DFT results

cubic CdSe(110) on TiO2(101) (I4_1/amd) / r2SCAN+rVV10 / work of separation per unit area: 0.33 J/m² / shortest interatomic distance across the interface: 2.40 angstrom / interface dipole: -0.01 eV
TiPdGe/Ga2AsP(001) interface / DFT (r2SCAN) / interfacial energy: 0.55 J/m²